DFT results

DFT (PBEsol) gives Au2SrTe2 [I4/mmm] a bulk modulus B of 59 GPa.